## PdCuAu [I4mm]
r2SCAN meta-GGA results
absorption of a small sphere in water (400 to 700 nm): 21 μm²/μm³
absorption of a small sphere in water (700 to 1350 nm): 4.5 μm²/μm³

## hexagonal HfSnAs$_2$ [P-6m2, #187]
r2SCAN meta-GGA results
absorption of a small sphere in water (400 to 700 nm): 8.1 μm²/μm³
absorption of a small sphere in water (700 to 1350 nm): 3.3 μm²/μm³

## Ag3Al4 [R3m]
r2SCAN meta-GGA results
absorption of a small sphere in water (400 to 700 nm): 6.5 μm²/μm³
absorption of a small sphere in water (700 to 1350 nm): 1.6 μm²/μm³

## cubic CdMn$_7$O$_{12}$ [Im-3, #204]
r2SCAN+U results
absorption of a small sphere in water (400 to 700 nm): 11 μm²/μm³
absorption of a small sphere in water (700 to 1350 nm): 18 μm²/μm³

## Pd5AgGa3 [P63/mcm]
r2SCAN meta-GGA results
absorption of a small sphere in water (400 to 700 nm): 25 μm²/μm³
absorption of a small sphere in water (700 to 1350 nm): 4.2 μm²/μm³

## tetragonal Sc$_4$IrAg$_3$ [P4/mmm, #123]
r2SCAN meta-GGA results
absorption of a small sphere in water (400 to 700 nm): 25 μm²/μm³
absorption of a small sphere in water (700 to 1350 nm): 9.5 μm²/μm³

## orthorhombic Lu$_5$Re$_2$C$_7$ [Cmmm, #65]
r2SCAN meta-GGA results
absorption of a small sphere in water (400 to 700 nm): 13 μm²/μm³
absorption of a small sphere in water (700 to 1350 nm): 6.1 μm²/μm³

## monoclinic Sc$_5$SnTe$_5$ [C2/m, #12]
r2SCAN+rVV10 results
absorption of a small sphere in water (400 to 700 nm): 13 μm²/μm³
absorption of a small sphere in water (700 to 1350 nm): 5.3 μm²/μm³

## tetragonal Ca$_2$MgZn$_3$Al$_4$ [P-4m2, #115]
r2SCAN meta-GGA results
absorption of a small sphere in water (400 to 700 nm): 13 μm²/μm³
absorption of a small sphere in water (700 to 1350 nm): 5.8 μm²/μm³

## tetragonal La$_3$ZnIn$_2$ [P4/mmm, #123]
r2SCAN meta-GGA results
absorption of a small sphere in water (400 to 700 nm): 17 μm²/μm³
absorption of a small sphere in water (700 to 1350 nm): 4.4 μm²/μm³

## GeNb2Se6 [C2/m]
r2SCAN+rVV10 results
absorption of a small sphere in water (400 to 700 nm): 12 μm²/μm³
absorption of a small sphere in water (700 to 1350 nm): 6.0 μm²/μm³

## tetragonal SrSnBi$_2$ [P4/mmm, #123]
r2SCAN+rVV10 results
absorption of a small sphere in water (400 to 700 nm): 16 μm²/μm³
absorption of a small sphere in water (700 to 1350 nm): 2.4 μm²/μm³